Calculated properties

a-InGaZnO₄ at a low density of 5.53 g/cm³, In atom (bonded to 5 O; 3.76 Å from the defect) at an O vacancy holding two H (charge 0; as two H on metals; the missing O was bonded to 4 In; nearest metals In at 2.1 Å, In at 2.3 Å, In at 2.3 Å, In at 2.5 Å and Zn at 3.5 Å) by HSE06 on r2SCAN geometries (remark: such values missed their lab check, which had only other elements; a learned potential made the glass; the structure isn't a minimum in HSE06) → ¹¹⁵In C_Q 172 MHz